First-principles data

1. Al₃P₂Sb [Cm]: DFT (PBEsol) (remark: without LO-TO splitting) top zone-centre optical mode 427 cm^-1
2. B20 RuSi, [110] axis strained uniaxially by -1%: PET-MAD-S 1.6 (machine-learned potential) (remark: without LO-TO splitting) top zone-centre optical mode 409 cm^-1
3. TaPt [P4/mmm]: DFT-LDA (remark: without LO-TO splitting) top zone-centre optical mode 173 cm^-1
4. AgKO₂Tl₂ [Cm]: DFT (PBEsol) (remark: doubtful) static k value 18.7